DFT results

Formula	Space group	Case	Functional	Remark	Isotropic ⁷³Ge hyperfine constant [MHz]	Uniaxial part (A∥ − A_iso)/2 of the Ge-73 hyperfine tensor [MHz]
diamond-cubic germanium	-	substitutional Fe, at the measured lattice, charge -2, spin 2, about D2d symmetry, nucleus: Ge with 4 Ge at 2.44 to 2.45 Å, 7.99 Å from the atom with the most spin, mean of 4 alike	PBEsol on HSE06 geometries	another electronic state than HSE06's; the isotropic part lacks core polarization	-1.54	-0.10
zinc blende Si0.5Ge0.5	No. 216	Ni incorporated on the Si sublattice, an ordered alloy, charge +1, spin 1/2, about C3v symmetry, nucleus: Ge with 1 Ni at 2.31 Å and 3 Si at 2.41 Å, 2.31 Å from the atom with the most spin	HSE06	sensitive to the k-mesh; rough, as it's sensitive to the k-mesh; the isotropic part lacks core polarization	-72.2	-9.29